DFT results

Compound; Space group; Case; Functional; Remark; Result
water-solvated [La(OH)3(H2O)4] complex; -; roughly pentagonal bipyramidal, singlet; B3LYP-D4/C-PCM with no outer waters; -; "r(O–H) for the most positive H 0.970 Å; zero-point energy 338.6 kJ/mol; La coordination number 7"
ZnInGaO4 (indium gallium zinc oxide); R3m; Ti_In, ordered model, charge +1, no free-carrier scattering, 1e20 defects/cm³; HSE06 (partly with r²SCAN force constants) + T-matrix and Boltzmann transport; "the same calculation in r2SCAN missed its lab check on dopants that give free carriers; the defect's scattering is probably a little low; the change in the bonds probably reaches beyond the atoms calculated; the real, disordered material conducts heat much less well"; "defect contribution to the mean phonon scattering rate at 0.5 THz 0.0098 ns⁻¹; defect contribution to the mean phonon scattering rate at 1 THz 0.14 ns⁻¹; defect contribution to the mean phonon scattering rate at 1.5 THz 0.79 ns⁻¹; defect contribution to the mean phonon scattering rate at 2 THz 2.8 ns⁻¹; defect contribution to the mean phonon scattering rate at 3 THz 54 ns⁻¹; defect contribution to the mean phonon scattering rate at 4 THz 50 ns⁻¹"
hcp Ru(11-20) under a thin melt-quenched Al2O3 layer; -; layer of 50 atoms per nm², mean of 2 samples, 80 Å² surface cell; PBEsol + Boltzmann transport; "the same calculation in r2SCAN missed its lab check; a learned potential made the layer"; "1 - p (0 for a specular surface) 0.806; Δρ·d per surface, thick-film limit, averaged over current directions 6.23 μΩ cm nm; resistivity size-effect coefficient per surface, Δρ × t, thick-film limit, transport along [0001] 3.47 μΩ cm nm; resistivity size-effect coefficient per surface, Δρ × t, thick-film limit, transport along [1-100] 8.99 μΩ cm nm"
vacancy of Pb paired with a vacancy of O at the head-to-tail 90° domain wall on (101) in tetragonal PbTiO3; -; charge 0, defect at (0, 0, 0) and (-0.5, 0, -0.5) of the non-polar parent's cell, one defect per 89 Å² of wall; HSE06 on r²SCAN+rVV10 geometries; not checked against measurements; "defect binding energy at the domain wall, where positive values favour binding 0.295 eV; abs(E_domain 1 − E_domain 2) of the defect 0.012 eV"
isolated In⁰–La⁰ atom pair; -; lowest electronic state found, head-on collision, by centre-of-mass energy; scalar-relativistic MP2; not checked against measurements; "apsis of the collision at 1 eV 2.278 Å; apsis of the collision at 3 eV 2.126 Å; apsis of the collision at 10 eV 1.878 Å; apsis of the collision at 30 eV 1.597 Å; apsis of the collision at 100 eV 1.268 Å; apsis of the collision at 300 eV 0.999 Å"
Al6Re; Cmcm; V_Al, the 8f Al site; r²SCAN + defect scattering theory; "not checked against measurements; only the initial slope, as a whole at.% may add far less; may not be converged with the cell's size"; "Tr(Δρ0)/(3c) (c → 0) 40.2 μΩ cm per at.%; specific residual resistivity along the a axis (dilute limit) 60.0 μΩ cm per at.%; specific residual resistivity along the b axis (dilute limit) 31.3 μΩ cm per at.%; c-axis residual resistivity per atomic percent in the dilute limit 29.3 μΩ cm per at.%"
SiH2CH3(ads) → CH3(ads) + SiH2(ads) on Si-terminated t-MoSi2(112); -; -; r²SCAN+rVV10//rev-vdW-DF2; "the same calculation in rev-vdW-DF2 missed its lab check; only an estimate, as no saddle converged"; energy barrier for the surface reaction from the adsorbed initial state 0.89 eV
gaseous Zr(OH)2; -; name: dihydroxozirconium; B2GP-PLYP-D3(BJ)//ωB97X-D3(BJ); not checked against measurements; first VDE of the corresponding monoanion 0.59 eV